Simulation summary

compound & space group & system & method & longitudinal sound velocity [km s⁻¹] \\
\hline
NaInSe2 & R-3m & temperature: 600, carriers: electrons, doping: 19 & derived from strained cells' stresses (r2SCAN+rVV10) & 4.0 \\
Au3Rb3Sb2 & R-3m & temperature: 600, carriers: holes, doping: 19 & derived from strained cells' stresses (r2SCAN+rVV10) & 2.2 \\